We ran transition-state theory on rev-vdW-DF2//r2SCAN+rVV10 on the reaction Al-O-H* + GaMe3 → Al-O-GaMe2* + CH4 (next cycle's ligand exchange; following O-H* + AlMe3 → O-AlMe2* + CH4 and then O-AlMe2* + H2O → O-AlMe(OH)* + CH4 and then O-AlMe(OH)* + H2O → O-Al(OH)2* + CH4; the grafted Al is bonded to one O and one OH of the surface) on (101) face of α-cristobalite (SiO₂) bearing 4.9 single silanols (≡Si–OH) per square nanometre (1.63 nm² supercell) (remark: r2SCAN+rVV10 missed its lab check on barriers; the reference surface relaxed to a lower form; the starting fragment isn't quite the equation's) and found that its log10 reaction rate (s⁻¹ per free site, from the gas, 1 Torr, 400 °C) is 4.2, its base-10 logarithm of the forward reaction rate constant (s⁻¹) from the adsorbed complex at 100 °C is 9.0, its base-10 logarithm of the forward reaction rate constant (s⁻¹) from the adsorbed complex at 200 °C is 10.0, its base-10 logarithm of the forward reaction rate constant (s⁻¹) from the adsorbed complex at 300 °C is 10.7 and its base-10 logarithm of the forward reaction rate constant (s⁻¹) from the adsorbed complex at 400 °C is 11.1.